Te2SeO7 (Pmn21): theory against experiment

### Density
| source | value | notes |
|---|---|---|
| r²SCAN | 4.73 g/cm³ | calculated |
| HSE06+D3 | 4.94 g/cm³ | calculated |
| r2SCAN+D3(BJ) | 4.869 g/cm³ | calculated |
| HSEsol | 4.82 g/cm³ | calculated |
| r2SCAN+D4 | 4.86 g/cm³ | calculated |
| r2SCAN+rVV10 | 4.92 g/cm³ | calculated |
| measured | 4.82 g/cm³ | directly measured density, not X-ray |